First-principles data

Formula	Symmetry	Method	σ_abs/V for a small spherical nanoparticle in water at λ = 400–700 nm [μm²/μm³]	σ_abs/V for a small spherical nanoparticle in water at λ = 700–1350 nm [μm²/μm³]
Sc2CoRh	P4/mmm	DFT (r2SCAN)	16	6.2
CuSbTe	P213	DFT (r2SCAN)	13	4.6
Sc5ZnGa4	P4/mmm	DFT (r2SCAN)	13	3.2
CaSc2AlO	P4/mmm	DFT (r2SCAN)	18	3.7
ScFe3Ge2	P6/mmm	DFT (r2SCAN)	15	4.6
Ag6ZnIn2	P42/mnm	DFT (r2SCAN)	17	2.1
rutile platinum dioxide	-	DFT (r2SCAN)	4.4	1.7
Hf4CN	I41md	DFT (r2SCAN)	18	7.5